DFT results

clean W(110) surface, reaction WF6 → WF5* + F* at a full inhibitor layer of acetylacetone (enol) (bound by Hacac → C5H7O2* + ½ H2; 2.7 per nm²), 1.48 nm² cell / rev-vdW-DF2//r2SCAN+rVV10 (remark: not checked against measurements; the inhibitors move aside, over an unknown barrier) / adsorbed-product state energy with respect to the isolated reactants 0.88 eV